We ran r2SCAN on TlBiF4 (R-3m) and found that its density is 7.39 g/cm³, its energy above competing phases is 40 meV/atom and its cohesive energy is 3.67 eV/atom.
We ran HSE06 on TiReF8 (Cmmm) and found that its largest atomic moment is 1.38 μB and its magnetisation is 0.00 T.